a single Rh adatom at an A step (with a square microfacet), with In in every second site of its edge, of Rh(111) by transition-state theory on r2SCAN+rVV10 with PBEsol's prefactor (remark: this method missed its lab check on barriers; the program warned about an electronic state; the slab's magnetism may be an artefact; the added element's arrangement is assumed) => step-down hop rate per path at 25 °C 0.0019 s⁻¹, step-down hop rate per path at 100 °C 1.9 s⁻¹, step-down hop rate per path at 250 °C 5200 s⁻¹, step-down hop rate per path at 400 °C 420000 s⁻¹
single Cu adatom at an Ti-substituted B-type step of Cu(111), with every second edge atom replaced by Ti by transition-state theory on PBEsol (remark: the same calculation in r2SCAN+rVV10 missed its lab check on barriers; the added element's arrangement is assumed) => step-down hop rate per path at 25 °C 16000 s⁻¹, step-down hop rate per path at 100 °C 730000 s⁻¹, step-down hop rate per path at 250 °C 5.5e+07 s⁻¹, step-down hop rate per path at 400 °C 6.1e+08 s⁻¹